Zr8O2N [P-3m1, trigonal], (20-21)-oriented surface / r2SCAN meta-GGA / work function 3.54 eV
Ba4Pd3 [I-43d, cubic], (100)-oriented surface / r2SCAN meta-GGA / work function 1.98 eV
Pb6Se5 [C2/m], (021) surface / r2SCAN+rVV10 / work function 3.52 eV
LaPt3 [Pm-3m, cubic], (221)-oriented surface / r2SCAN meta-GGA / work function 3.89 eV
GdCoGa2 [Cmmm, orthorhombic], (100)-oriented surface / r2SCAN meta-GGA / work function 4.12 eV
TiGeSe [P4/nmm], (001) surface / r2SCAN meta-GGA / work function 5.14 eV
V5Si3B [P63/mcm, hexagonal], (21-30)-oriented surface / r2SCAN meta-GGA / work function 4.69 eV
Ga2Hf5N3 [R-3m, rhombohedral], (01-15)-oriented surface / r2SCAN meta-GGA / work function 3.62 eV
TbTi2Ga4 [I4/mmm, tetragonal], (101)-oriented surface / r2SCAN meta-GGA / work function 4.48 eV
Zr3NiAs2 [Pnma, orthorhombic], (201)-oriented surface, NSP calculation / r2SCAN meta-GGA / work function 3.51 eV
ReRu3 [P63/mmc], (30-31) surface / r2SCAN meta-GGA / work function 4.84 eV
BaAu3In3 [Pmmn], (100) surface / r2SCAN meta-GGA / work function 3.75 eV
YZr2N3 [C2/m, monoclinic], (131)-oriented surface / r2SCAN meta-GGA / work function 1.78 eV
ScMgAl2 [P4/mmm], (101) surface / r2SCAN+rVV10 / work function 3.73 eV
Fe3Co4Ge2 [P-3m1, trigonal], (01-13)-oriented surface / r2SCAN meta-GGA / work function 4.74 eV
CsCl-type zirconium cobalt, (221)-oriented surface / r2SCAN meta-GGA / work function 3.41 eV
Pd7In5 [C2/m, monoclinic], (110)-oriented surface / r2SCAN meta-GGA / work function 4.44 eV
hcp Hf [P63/mmc], (10-11) surface / r2SCAN+rVV10 / work function 4.06 eV; vs measured: Hf (P63/mmc): work function 3.9 eV (commercially pure, 0.2-3% Zr)
TiMoC2 [R-3m], (10-14) surface / r2SCAN meta-GGA / work function 3.88 eV
OsAl [Pm-3m], (310) surface / r2SCAN+rVV10 / work function 4.45 eV
CoTaTe3 [P21/m, monoclinic], (100)-oriented surface / r2SCAN meta-GGA / work function 4.79 eV
Ti5Si3C [P63/mcm, hexagonal], (21-30)-oriented surface / DFT (PBEsol) / work function 4.62 eV
La4N3 [R-3m, rhombohedral], (01-15)-oriented surface / r2SCAN+rVV10 / work function 2.51 eV
Pr2NiIr3 [R-3m], (10-11) surface, no spin / r2SCAN meta-GGA / work function 2.99 eV